Relaxed structures from a DFT study of an ordered monolayer of the aminosilane C12H29NSi (O-H* + R-SiMe2(NMe2) → O-SiMe2R* + HNMe2, R = octyl) on hydroxylated wurtzite ZnO(0001), with 5.6 bridging OH per nm²

They can include metastable forms, forms that only their symmetry keeps from distorting, and reference structures, such as a clean host or a free molecule. Many lattices were held, and may come from another functional. Learned potentials proposed many of the starting structures, and made any amorphous part.

A slab (10 C, 26 H, 18 O, 1 Si and 16 Zn atoms), relaxed in rev-vdW-DF2 with the first 18 atoms held:
71
Lattice="5.587 0 0 0 6.4513 0 0 0 48" pbc="T T F"
H 0.863 1.576 1
H 0.863 4.802 1
O 0.86 1.577 1.964
O 3.672 3.197 1.997
O 0.86 4.803 1.964
O 3.672 6.423 1.997
Zn 4.475 1.585 2.592
Zn 1.899 3.19 2.626
Zn 4.475 4.81 2.592
Zn 1.899 6.416 2.626
O 4.606 1.587 4.586
O 1.752 3.179 4.559
O 4.606 4.812 4.586
O 1.752 6.405 4.559
Zn 3.638 3.2 5.166
Zn 3.638 6.425 5.166
Zn 0.864 1.565 5.272
Zn 0.864 4.791 5.272
O 3.575 3.194 7.165
O 3.605 6.416 7.152
O 0.894 1.59 7.253
O 0.894 4.8 7.261
Zn 4.566 1.586 7.745
Zn 4.564 4.798 7.757
Zn 1.778 3.191 8.041
Zn 1.795 6.425 7.986
O 4.56 1.591 9.69
O 4.561 4.783 9.709
O 1.837 0 9.997
O 1.759 3.205 10.116
Zn 3.744 6.419 10.394
Zn 3.711 3.182 10.458
Zn 0.728 4.86 10.65
Zn 0.685 1.582 10.71
O 5.398 6.405 11.779
O 5.022 3.102 12.039
H 3.158 5.334 12.728
H 5.3 6.413 12.749
H 1.943 4.021 12.841
H 2.677 1.204 13.033
C 2.833 4.466 13.323
Si 4.202 3.168 13.472
C 3.301 1.561 13.873
H 3.972 0.742 14.176
H 2.51 4.852 14.303
H 0.301 5.572 14.474
H 2.623 1.746 14.724
H 0.7 3.068 14.808
C 5.3 3.539 14.975
C 5.485 5.015 15.344
H 4.501 5.47 15.569
H 4.86 3.004 15.842
H 1.204 0.838 15.913
H 1.828 4.816 16.299
C 0.838 5.257 16.527
C 1.008 0.289 16.852
H 0.054 0.695 17.241
H 2.556 2.583 17.158
H 0.468 4.711 17.415
H 3.075 0.138 17.451
C 2.135 0.574 17.843
C 2.354 2.062 18.114
H 3.914 4.367 18.4
H 1.422 2.51 18.509
H 4.432 1.894 18.683
H 1.933 0.05 18.797
C 3.502 2.338 19.086
C 3.718 3.829 19.343
H 2.824 4.285 19.8
H 3.307 1.817 20.041
H 4.57 4.01 20.017

A slab (10 C, 26 H, 18 O, 1 Si and 16 Zn atoms), relaxed in rev-vdW-DF2 with the first 18 atoms held:
71
Lattice="5.587 3.2257 0 0 6.4513 0 0 0 48" pbc="T T F"
H 0.863 1.576 1
H 0.863 4.802 1
O 0.86 1.577 1.964
O 3.672 3.197 1.997
O 0.86 4.803 1.964
O 3.672 6.423 1.997
Zn 1.899 3.19 2.626
Zn 4.475 4.81 2.592
Zn 1.899 6.416 2.626
Zn 4.475 8.036 2.592
O 1.752 3.179 4.559
O 4.606 4.812 4.586
O 1.752 6.405 4.559
O 4.606 8.038 4.586
Zn 3.638 3.2 5.166
Zn 3.638 6.425 5.166
Zn 0.864 1.565 5.272
Zn 0.864 4.791 5.272
O 3.586 3.193 7.151
O 3.574 6.415 7.161
O 0.887 1.578 7.26
O 0.885 4.81 7.257
Zn 4.557 4.805 7.747
Zn 4.555 8.028 7.745
Zn 1.783 3.196 8.007
Zn 1.774 6.418 8.027
O 4.54 4.803 9.696
O 4.531 8.021 9.69
O 1.802 3.216 10.026
O 1.763 6.431 10.096
Zn 3.72 3.188 10.42
Zn 3.696 6.411 10.43
Zn 0.687 1.611 10.674
Zn 0.667 4.81 10.695
O 5.302 6.411 11.788
O 5.163 3.138 11.964
H 2.145 2.848 12.827
H 5.177 6.34 12.752
H 2.845 7.671 13.037
C 2.835 2.247 13.447
Si 4.562 3.018 13.501
H 3.615 5.334 13.764
H 0.615 4.458 14.136
C 4.351 4.711 14.301
H 5.309 5.253 14.373
H 2.402 2.194 14.461
C 0.034 5.214 14.699
H 1.783 6.465 14.99
H 3.984 4.586 15.331
H 4.915 7.862 15.331
C 0.995 5.997 15.608
H 0.466 0.382 16.103
H 2.042 4.206 16.21
C 1.658 5.132 16.682
H 3.495 6.267 16.651
H 0.896 4.799 17.413
C 2.807 5.838 17.405
H 3.84 3.977 17.78
H 5.529 5.815 17.988
H 2.418 6.698 17.981
C 3.598 4.91 18.329
C 4.898 5.521 18.85
H 0.299 0.409 19.203
H 2.962 4.601 19.18
H 2.074 2.213 19.381
H 4.676 6.458 19.399
C 0.104 1.349 19.753
C 1.426 1.948 20.233
H 5.068 4.294 20.623
H 1.255 2.869 20.815
H 1.984 1.245 20.872

A slab (10 C, 26 H, 18 O, 1 Si and 16 Zn atoms), relaxed in rev-vdW-DF2 with the first 18 atoms held:
71
Lattice="5.587 0 0 0 6.4513 0 0 0 48" pbc="T T F"
H 0.863 1.576 1
H 0.863 4.802 1
O 0.86 1.577 1.964
O 3.672 3.197 1.997
O 0.86 4.803 1.964
O 3.672 6.423 1.997
Zn 4.475 1.585 2.592
Zn 1.899 3.19 2.626
Zn 4.475 4.81 2.592
Zn 1.899 6.416 2.626
O 4.606 1.587 4.586
O 1.752 3.179 4.559
O 4.606 4.812 4.586
O 1.752 6.405 4.559
Zn 3.638 3.2 5.166
Zn 3.638 6.425 5.166
Zn 0.864 1.565 5.272
Zn 0.864 4.791 5.272
O 3.601 3.195 7.153
O 3.576 6.424 7.164
O 0.892 1.565 7.256
O 0.894 4.804 7.256
Zn 4.564 4.815 7.742
Zn 4.565 1.578 7.753
Zn 1.79 3.183 7.991
Zn 1.778 6.411 8.038
O 4.559 1.585 9.703
O 4.563 4.84 9.691
O 1.828 3.181 10.003
O 1.769 6.41 10.107
Zn 3.738 3.218 10.387
Zn 3.716 6.431 10.444
Zn 0.696 1.596 10.702
Zn 0.712 4.783 10.673
O 5.38 3.246 11.788
O 5.089 0.026 12.007
H 3.078 2.227 12.573
H 1.99 0.821 12.808
H 5.252 3.317 12.752
C 2.843 1.378 13.237
Si 4.351 0.26 13.465
H 2.947 4.674 13.515
H 2.502 1.811 14.19
C 3.694 5.101 14.217
H 4.499 4.345 14.306
H 0.227 2.04 14.509
C 5.43 1.046 14.786
H 0.708 0.414 15.038
H 1.288 4.155 15.141
C 3.042 5.315 15.599
H 2.537 6.299 15.635
H 4.83 1.166 15.705
H 2.525 3.255 16.025
C 2.021 4.24 15.968
H 3.829 5.364 16.375
H 5.141 3.323 16.718
H 0.757 5.484 17.209
C 1.27 4.504 17.273
H 0.768 2.433 17.637
C 0.247 3.409 17.577
H 1.99 4.589 18.109
H 3.337 2.42 18.214
C 5.018 3.621 18.849
H 4.481 4.589 18.788
H 4.549 1.532 19.142
C 4.008 2.496 19.09
H 0.108 3.701 19.721
H 2.624 3.64 20.328
C 3.18 2.689 20.359
H 2.447 1.877 20.493
H 3.825 2.711 21.252

A slab (20 C, 54 H, 45 O, 2 Si and 40 Zn atoms), relaxed in rev-vdW-DF2 with the first 45 atoms held:
161
Lattice="-5.587 9.677 0 -5.587 -6.4513 0 0 0 48" pbc="T T F"
H -4.724 -4.875 1
H -4.724 -1.65 1
H -4.724 1.576 1
H -4.724 4.802 1
H -4.724 8.027 1
O -4.727 -4.874 1.964
O -4.727 -1.648 1.964
O -7.502 -0.029 1.997
O -1.915 -0.028 1.997
O -4.727 1.577 1.964
O -7.502 3.197 1.997
O -1.915 3.197 1.997
O -4.727 4.803 1.964
O -7.502 6.423 1.997
O -4.727 8.029 1.964
Zn -3.689 -3.261 2.626
Zn -6.699 -1.641 2.592
Zn -9.276 -0.035 2.626
Zn -3.689 -0.035 2.626
Zn -6.699 1.585 2.592
Zn -1.112 1.585 2.592
Zn -9.276 3.19 2.626
Zn -3.689 3.19 2.626
Zn -6.699 4.81 2.592
Zn -6.699 8.036 2.592
O -3.836 -3.272 4.559
O -6.568 -1.639 4.586
O -3.836 -0.047 4.559
O -6.568 1.587 4.586
O -0.981 1.587 4.586
O -9.423 3.179 4.559
O -3.836 3.179 4.559
O -6.568 4.812 4.586
O -3.836 6.405 4.559
O -6.568 8.038 4.586
Zn -7.536 -0.026 5.166
Zn -1.949 -0.026 5.166
Zn -7.536 3.2 5.166
Zn -1.949 3.2 5.166
Zn -7.536 6.425 5.166
Zn -4.723 -4.886 5.272
Zn -4.723 -1.661 5.272
Zn -4.723 1.565 5.272
Zn -4.723 4.791 5.272
Zn -4.723 8.016 5.272
O -1.997 -0.03 7.147
O -7.586 -0.033 7.162
O -7.592 3.197 7.154
O -2.015 3.196 7.168
O -7.594 6.418 7.151
O -4.705 -4.881 7.256
O -4.709 -1.66 7.26
O -4.698 1.578 7.262
O -4.695 4.794 7.263
O -4.692 8.019 7.253
Zn -6.62 1.586 7.745
Zn -6.614 4.808 7.747
Zn -6.612 8.031 7.731
Zn -6.623 -1.647 7.765
Zn -1.033 1.584 7.752
Zn -3.806 -3.274 8.011
Zn -3.799 -0.045 7.99
Zn -9.395 3.184 8.017
Zn -3.814 3.188 8.043
Zn -3.805 6.409 8.023
O -6.645 -1.641 9.726
O -6.625 1.609 9.695
O -1.059 1.589 9.699
O -6.627 4.827 9.69
O -6.626 8.04 9.669
O -3.78 -0.064 10.015
O -9.383 3.187 10.042
O -3.798 -3.275 10.052
O -3.823 3.179 10.122
O -3.785 6.404 10.059
Zn -7.458 -0.003 10.435
Zn -1.872 -0.04 10.431
Zn -7.463 3.216 10.431
Zn -1.875 3.19 10.447
Zn -7.464 6.44 10.416
Zn -4.885 -1.663 10.645
Zn -4.912 -4.882 10.699
Zn -4.887 1.545 10.656
Zn -4.926 4.812 10.723
Zn -4.901 8.027 10.683
O -5.846 0.042 11.805
O -0.32 -0.042 11.819
O -5.901 6.473 11.819
O -5.893 -3.295 11.911
O -6.083 3.326 11.987
H -0.469 0.005 12.781
H -5.98 0.181 12.761
H -8.39 5.332 12.842
H -6.031 6.56 12.781
H -9.119 3.702 12.932
H -7.822 -1.193 13.158
H -3.03 3.668 13.275
C -8.392 4.384 13.411
Si -6.172 -3.063 13.526
H -4.407 -1.351 13.525
Si -6.686 3.584 13.504
C -7.811 -2.156 13.699
H -4.782 5.089 13.807
H -7.642 1.292 13.893
H -1.665 1.203 14.141
C -4.757 -2.064 14.299
H -5.478 -5.311 14.429
C -6.915 1.945 14.408
H -8.77 4.613 14.422
C -6.375 -4.674 14.488
H -3.896 -2.732 14.494
H -5.953 1.411 14.487
C -5.521 4.687 14.523
H -8.08 -1.954 14.749
H -6.893 6.391 14.731
H -4.584 7.294 14.795
H -3.885 0.392 15.011
H -4.932 4.05 15.21
C -6.113 5.864 15.318
H -6.089 -0.77 15.442
H -7.286 2.102 15.436
H -6.543 -4.447 15.555
C -5.115 -1.277 15.572
C -5.036 6.879 15.72
C -4.069 -0.215 15.921
H -9.7 3.03 15.865
H -6.39 8.527 16.107
H -3.101 -0.702 16.151
H -3.404 2.372 16.155
H -6.635 5.493 16.221
H -4.213 6.351 16.237
H -5.251 -1.97 16.424
C -5.526 8.033 16.594
H -3.772 -4.342 16.716
C -10.02 2.623 16.843
H -5.498 1.09 16.879
C -4.467 0.729 17.058
H -2.874 4.597 17.138
C -3.53 1.934 17.165
H -9.127 2.124 17.268
H -5.836 -5.517 17.438
H -2.523 1.593 17.473
H -5.9 7.638 17.559
C -9.43 4.933 17.745
H -5.004 3.39 17.785
C -10.434 3.779 17.754
H -4.495 0.181 18.018
H -8.423 4.544 17.989
C -4.005 3.035 18.112
C -3.042 4.223 18.166
H -5.209 -3.214 18.488
H -7.643 -2.578 18.525
H -3.49 -2.778 18.642
C -4.205 -3.615 18.709
H -4.513 5.741 18.703
H -10.567 3.408 18.789
H -8.419 -0.238 19.052
H -4.145 2.624 19.13
C -3.536 5.365 19.052
H -4.214 -3.97 19.752
H -3.663 5.033 20.095

A slab (20 C, 54 H, 45 O, 2 Si and 40 Zn atoms), relaxed in rev-vdW-DF2 with the first 45 atoms held:
161
Lattice="-5.587 12.9026 0 -5.587 -3.2257 0 0 0 48" pbc="T T F"
H -4.724 -1.65 1
H -4.724 1.576 1
H -4.724 4.802 1
H -10.311 8.027 1
H -4.724 8.027 1
O -4.727 -1.648 1.964
O -1.915 -0.029 1.997
O -4.727 1.577 1.964
O -7.502 3.197 1.997
O -1.915 3.197 1.997
O -4.727 4.803 1.964
O -7.502 6.423 1.997
O -10.314 8.029 1.964
O -4.727 8.029 1.964
O -7.502 9.649 1.997
Zn -3.688 -0.035 2.626
Zn -6.699 1.585 2.592
Zn -1.112 1.585 2.592
Zn -3.688 3.19 2.626
Zn -6.699 4.81 2.592
Zn -9.275 6.416 2.626
Zn -3.688 6.416 2.626
Zn -6.699 8.036 2.592
Zn -9.275 9.642 2.626
Zn -6.699 11.262 2.592
O -3.836 -0.047 4.559
O -6.568 1.587 4.586
O -0.981 1.587 4.586
O -3.836 3.179 4.559
O -6.568 4.812 4.586
O -9.422 6.405 4.559
O -3.836 6.405 4.559
O -6.568 8.038 4.586
O -9.422 9.63 4.559
O -6.568 11.264 4.586
Zn -1.949 -0.026 5.166
Zn -7.536 3.2 5.166
Zn -1.949 3.2 5.166
Zn -7.536 6.425 5.166
Zn -7.536 9.651 5.166
Zn -4.723 -1.661 5.272
Zn -4.723 1.565 5.272
Zn -4.723 4.791 5.272
Zn -10.31 8.016 5.272
Zn -4.723 8.016 5.272
O -7.587 3.197 7.148
O -2.014 -0.029 7.168
O -2.007 3.195 7.157
O -7.595 6.429 7.157
O -7.58 9.649 7.151
O -4.7 -1.65 7.265
O -4.699 1.566 7.258
O -4.7 4.796 7.252
O -10.29 8.028 7.258
O -4.702 8.028 7.261
Zn -6.618 1.583 7.745
Zn -6.617 4.813 7.739
Zn -1.033 1.584 7.751
Zn -6.62 8.036 7.759
Zn -6.618 11.263 7.758
Zn -3.816 -0.037 8.036
Zn -3.813 3.182 8.019
Zn -9.395 6.417 8.015
Zn -3.801 6.408 7.996
Zn -9.378 9.636 8.004
O -6.632 1.609 9.687
O -1.044 1.6 9.704
O -6.643 4.832 9.679
O -6.639 8.049 9.711
O -6.646 11.278 9.706
O -3.803 3.177 10.044
O -3.787 6.408 10.026
O -9.35 9.622 10.022
O -3.826 -0.042 10.12
O -9.395 6.417 10.072
Zn -1.884 -0.01 10.441
Zn -7.461 3.22 10.424
Zn -1.879 3.22 10.409
Zn -7.471 6.429 10.447
Zn -7.447 9.662 10.476
Zn -4.886 8.01 10.623
Zn -4.881 -1.684 10.654
Zn -4.935 1.589 10.729
Zn -4.906 4.81 10.675
Zn -4.905 11.265 10.682
O -0.243 0.019 11.785
O -5.898 3.255 11.833
O -5.898 6.434 11.814
O -5.968 9.731 11.938
O -6.08 0.121 11.979
H -3.559 4.02 12.741
H -0.361 0.041 12.751
H -6.039 3.328 12.795
H -6 6.376 12.782
H -2.63 5.536 12.914
H -9.022 5.868 13.091
H -2.448 1.302 13.347
C -2.795 4.536 13.35
H -4.194 7.545 13.448
Si -6.807 0.265 13.455
H -7.571 7.704 13.594
Si -5.784 9.482 13.561
C -4.124 8.591 13.805
C -1.794 1.81 14.079
H -0.948 1.145 14.316
H -10.446 8.498 14.267
C -7.257 8.529 14.254
H -5.135 1.871 14.37
H -3.231 4.677 14.354
H -7.078 5.456 14.391
H -8.119 9.211 14.363
H -6.65 11.665 14.382
C -5.721 11.092 14.541
H -3.951 -0.269 14.775
C -5.701 1.018 14.797
H -7.592 3.839 14.88
H -2.372 1.937 15.008
C -7.619 4.903 15.185
C -9.068 5.398 15.199
H -7.044 8.109 15.252
C -4.715 0.073 15.501
H -6.38 1.458 15.554
H -4.966 5.586 15.626
H -9.079 6.431 15.593
H -5.652 10.888 15.623
H -5.234 -0.841 15.848
H -5.2 3.852 15.88
H -4.076 8.017 15.91
H -2.122 -0.199 16.267
C -5.365 4.843 16.345
H -3.757 1.775 16.417
C -6.867 5.083 16.504
C -4.015 0.735 16.694
H -2.734 5.609 16.732
H -2.843 3.855 16.899
H -7.033 6.11 16.883
C -2.746 0.018 17.154
H -7.28 4.403 17.272
C -3.058 4.806 17.421
H -4.728 0.829 17.536
H -3 -0.963 17.595
C -4.566 4.926 17.645
H -5.604 12.889 17.57
H -1.725 1.838 17.699
C -1.917 0.84 18.142
H -4.783 5.887 18.151
H -4.902 4.131 18.337
C -0.578 0.199 18.502
H -6.748 1.584 18.512
C -2.243 4.878 18.711
H -8.967 9.891 18.846
H -5.138 -1.177 18.924
H -6.339 12.12 18.984
H -2.503 1.026 19.063
H -8.013 2.601 19.243
C -5.303 -2.154 19.416
H -2.509 4.055 19.394
C -9.545 10.111 19.76
H -5.861 -1.936 20.345
H -9.682 9.161 20.3
H -8.931 10.772 20.392

A slab (20 C, 54 H, 45 O, 2 Si and 40 Zn atoms), relaxed in rev-vdW-DF2 with the first 45 atoms held:
161
Lattice="5.587 0 0 0 16.1283 0 0 0 48" pbc="T T F"
H 0.863 1.576 1
H 0.863 4.802 1
H 0.863 8.027 1
H 0.863 11.253 1
H 0.863 14.479 1
O 0.86 1.577 1.964
O 3.672 3.197 1.997
O 0.86 4.803 1.964
O 3.672 6.423 1.997
O 0.86 8.029 1.964
O 3.672 9.649 1.997
O 0.86 11.254 1.964
O 3.672 12.874 1.997
O 0.86 14.48 1.964
O 3.672 16.1 1.997
Zn 4.475 1.585 2.592
Zn 1.899 3.19 2.626
Zn 4.475 4.81 2.592
Zn 1.899 6.416 2.626
Zn 4.475 8.036 2.592
Zn 1.899 9.642 2.626
Zn 4.475 11.262 2.592
Zn 1.899 12.867 2.626
Zn 4.475 14.487 2.592
Zn 1.899 16.093 2.626
O 4.606 1.587 4.586
O 1.752 3.179 4.559
O 4.606 4.812 4.586
O 1.752 6.405 4.559
O 4.606 8.038 4.586
O 1.752 9.63 4.559
O 4.606 11.264 4.586
O 1.752 12.856 4.559
O 4.606 14.489 4.586
O 1.752 16.082 4.559
Zn 3.638 3.2 5.166
Zn 3.638 6.425 5.166
Zn 3.638 9.651 5.166
Zn 3.638 12.877 5.166
Zn 3.638 16.102 5.166
Zn 0.864 1.565 5.272
Zn 0.864 4.791 5.272
Zn 0.864 8.016 5.272
Zn 0.864 11.242 5.272
Zn 0.864 14.467 5.272
O 3.588 12.881 7.147
O 3.591 3.202 7.164
O 3.606 6.427 7.155
O 3.564 9.653 7.163
O 0.9 14.477 7.249
O 3.606 16.108 7.152
O 0.9 1.577 7.259
O 0.896 4.788 7.254
O 0.887 8.029 7.267
O 0.887 11.251 7.256
Zn 4.555 11.266 7.74
Zn 4.571 14.486 7.74
Zn 4.571 1.591 7.753
Zn 4.571 4.811 7.758
Zn 4.553 8.053 7.757
Zn 1.791 3.184 8.032
Zn 1.796 6.402 7.984
Zn 1.766 9.649 8.04
Zn 1.788 12.863 8.015
Zn 1.801 16.086 7.997
O 4.578 1.621 9.707
O 4.573 4.836 9.709
O 4.533 8.097 9.711
O 4.53 11.283 9.679
O 4.581 14.506 9.682
O 1.833 6.379 10.008
O 1.818 12.862 10.032
O 1.847 16.088 10.023
O 1.81 3.179 10.084
O 1.721 9.647 10.123
Zn 3.749 3.223 10.437
Zn 3.739 6.454 10.419
Zn 3.73 12.909 10.418
Zn 3.756 16.115 10.421
Zn 3.677 9.699 10.457
Zn 0.72 7.974 10.604
Zn 0.734 1.56 10.663
Zn 0.71 4.794 10.719
Zn 0.635 11.285 10.727
Zn 0.735 14.488 10.678
O 5.349 0.006 11.787
O 5.356 6.513 11.793
O 5.349 12.93 11.805
O 5.248 3.31 11.978
O 4.918 9.893 12.066
H 5.239 0.023 12.754
H 5.282 6.609 12.761
H 2.421 11.762 12.752
H 5.241 12.88 12.772
H 2.195 3.188 12.874
H 1.895 8.769 12.909
H 2.693 4.901 12.956
H 3.261 7.61 12.957
C 2.823 3.907 13.425
C 2.823 8.498 13.446
Si 4.644 3.452 13.514
Si 4.046 9.94 13.463
C 3.012 11.52 13.654
H 1.14 1.18 13.838
H 3.612 12.412 13.906
H 4.106 1.085 13.972
H 0.665 5.343 14.089
H 2.419 3.98 14.449
C 4.743 1.831 14.49
H 2.537 8.204 14.467
H 2.296 11.379 14.482
C 5.422 4.816 14.578
H 0.397 7.898 14.62
C 0.549 1.246 14.773
H 4.651 5.561 14.84
H 2.459 15.287 14.825
H 5.535 15.288 14.78
H 0.406 10.48 14.873
C 5.101 9.842 15.028
H 1.112 1.938 15.429
C 0.501 15.993 15.435
H 4.227 2.015 15.455
H 0.227 4.415 15.528
C 5.54 8.442 15.474
H 4.655 7.851 15.777
H 4.53 10.325 15.843
H 1.331 13.31 15.83
C 1.874 15.406 15.759
H 2.065 6.709 15.987
H 3.85 13.456 16.117
H 2.438 0.001 16.381
H 1.774 9.177 16.379
H 5.489 16.061 16.364
C 1.8 14.065 16.492
C 0.966 8.458 16.623
C 1.591 7.094 16.913
H 2.718 11.438 17.031
C 3.158 13.555 16.976
H 3.885 5.56 17.216
H 0.798 6.364 17.161
H 1.125 14.166 17.363
H 0.482 8.856 17.537
H 5.205 11.73 17.553
H 3.611 14.317 17.64
C 3.083 12.221 17.721
H 3.362 7.932 17.829
C 2.634 7.121 18.03
C 3.387 5.798 18.176
C 4.422 11.801 18.326
H 0.147 4.289 18.419
H 2.664 4.979 18.355
H 2.322 12.294 18.521
H 4.355 10.821 18.825
H 2.145 7.382 18.989
H 5.127 6.647 19.134
H 4.763 12.537 19.073
C 4.431 5.803 19.293
C 5.217 4.495 19.371
H 4.547 3.642 19.574
H 0.391 4.521 20.167
H 3.931 5.998 20.26
